Crystal & Case & Method & Remark & Result \\
\hline
bare β-Ga2O3(010) & surface Ga atom (bonded to 3 O, and to N of the adsorbate; 0.1 Å below the adsorbate-free surface's top heavy atom) beside intact adsorbed aniline, coverage 0.73 per nm² & r²SCAN+rVV10 & the surface is metastable, as it has a lower form & shortest Ga-O bond distance 1.76 Å; distance from Ga to its farthest bonded O neighbor 1.86 Å; surface–adsorbate Ga–N bond length 2.02 Å \\
amorphous InGaO_x (In/Ga = 1/1) & O atom (bonded to 2 In and 1 Ga at 2.00 to 2.13 Å), defect-free quenched configuration #7 & r²SCAN with semicore states & such values missed their lab check; a learned potential made the glass & nuclear quadrupole coupling constant C_Q of ¹⁷O 3.68 MHz \\